Task: estimate the r2SCAN meta-GGA result for B solute atom at the [001] symmetric tilt Σ5 (210) grain boundary in face-centred cubic Cu (substituting for Cu 1.1 Å from the boundary plane, one solute atom per 0.86 nm²) (remark: this method missed its lab check).
Answer: solute binding energy relative to an interstitial site in bulk Cu, negative if bound -1.33 eV

Q: What does r²SCAN+rVV10 give for B at the coincidence interface between Cu(111) and bilayer graphene (one solute atom per 0.66 nm², matched at 12:13 surface cells, rotated by 16.1°, graphene strained by -1.5% and -1.5%) (remark: not checked against measurements; an idealized interface, with no sites tried inside the graphene)?
A: The ΔE_seg for the lowest-energy segregation site, bulk Cu interstitial reference (negative = attractive) is -0.53 eV.